{"formula": "Mn₂IrRh₂PtAl₂", "sg": "P-4m2, tetragonal", "case": "P-4m2 order with 100% unlike pairs", "xc": "HSE06", "net magnetization [Bohr magnetons per atom]": 1.18}
{"formula": "HfZnMn intermetallic", "sg": "I4mm, tetragonal", "xc": "PBEsol", "net magnetization [Bohr magnetons per atom]": 0.00}
{"formula": "Mn₅Fe₂Ni₃ intermetallic", "sg": "P4/mmm, tetragonal", "xc": "WC", "net magnetization [Bohr magnetons per atom]": 1.93}
{"formula": "CoZn", "sg": "P4/mmm", "xc": "optB88-vdW", "remark": "doubtful", "net magnetization [Bohr magnetons per atom]": 0.52}
{"formula": "Fe₄CoGa₂ intermetallic", "sg": "R-3m, rhombohedral", "xc": "LDA", "net magnetization [Bohr magnetons per atom]": 1.09}
{"formula": "Co₄NiAl₃ intermetallic", "sg": "P4mm, tetragonal", "case": "+1.12% shear strain between [001] and [100]", "xc": "TM", "net magnetization [Bohr magnetons per atom]": 0.63}
{"formula": "TiMnO₄ (titanium manganese oxide)", "sg": "P2₁/c, monoclinic", "case": "-1% biaxial strain in the (001) plane", "xc": "HSE06", "net magnetization [Bohr magnetons per atom]": 0.00}
{"formula": "manganese aluminium boride MAB phase", "case": "+2.4% biaxial strain in the (100) plane", "xc": "optB88-vdW", "net magnetization [Bohr magnetons per atom]": 0.18}
{"formula": "CrPtF₆ (chromium platinum fluoride)", "sg": "P-1, triclinic", "xc": "HSE06", "net magnetization [Bohr magnetons per atom]": 0.25}
{"formula": "SrV₁₀O₁₅ (strontium vanadium oxide)", "sg": "Cmce, orthorhombic", "case": "+3% uniaxial strain along [010]", "xc": "PBEsol+SOC", "net magnetization [Bohr magnetons per atom]": 0.23}
{"formula": "Cr₇Ga intermetallic", "sg": "I4/mmm, tetragonal", "xc": "PBEsol", "remark": "doubtful", "net magnetization [Bohr magnetons per atom]": 0.29}
{"formula": "Sc₃Fe₂Cu₆Ni intermetallic", "sg": "R-3m, rhombohedral", "xc": "PBEsol", "net magnetization [Bohr magnetons per atom]": 0.32}